r²SCAN+rVV10 run on tetragonal YSi2(103) grown on monoclinic Y2SiO5(11-1) finished: closest atomic contact across the interface = 2.24 Å, interface dipole Δ = 1.77 eV
r²SCAN+rVV10 run on hexagonal PtSb(10-10) grown on orthorhombic LiC(011) finished: closest atomic contact across the interface = 2.18 Å, interface dipole Δ = 1.28 eV